DFT results

crystal, symmetry, theory, result
SrMo2O2(P2O7)2, "P2_1/c, no. 14", r²SCAN+U, largest sphere-integrated spin magnetisation 0.44 μB; energy of the most stable non-altermagnetic spin configuration with respect to the most stable altermagnetic one -3.6 meV per magnetic atom
Y4SnAsTe2, P2/m, r²SCAN+rVV10, occupied As 4s band center relative to the Fermi level -11.27 eV; 4p-projected electron count per As site in the occupied bands 4.0; occupied As 4p band center relative to the Fermi level -3.19 eV; 5s-projected electron count per Te site in the occupied bands 1.6; occupied Te 5s band center relative to the Fermi level -12.47 eV; 5p-projected electron count per Te site in the occupied bands 4.6
Ba2Pd4AuBi3, "P-4m2, no. 115", r²SCAN+rVV10, density of states at the Fermi level 0.48 per eV per atom
RbPuTe2, R-3m, r²SCAN+rVV10 shifted to the HSE06 gap, refractive index at 589 nm (E ⊥ c) 2.93; refractive index nc at 589 nm 2.36
Cs2LiGaF6, "P-3m1, no. 164", r2SCAN, bulk/shear modulus ratio 2.23; longitudinal elastic wave velocity (vl) 3.22 km/s; transverse sound velocity 1.71 km/s; vm 1.91 km/s; θD 221 K; minimum phonon thermal conductivity 0.56 W/m-K
Pt15Zn4Sn, P4/mmm, r2SCAN, Pt 5d contribution to N(EF) in states per eV per Pt atom 0.84; Zn 3d contribution to N(EF) in states per eV per Zn atom 0.019; Sn 5s contribution to N(EF) in states per eV per Sn atom 0.099; Sn 5p contribution to N(EF) in states per eV per Sn atom 0.14
Ni3Mn2V(PO4)6, "R3, no. 146", r²SCAN+U, density 3.53 g/cm^3
Ba6Au3In, "P2_1/m, no. 11", r2SCAN, 5p-projected electron count per In site in the occupied bands 3.1; occupied In 5p band center relative to the Fermi level -0.73 eV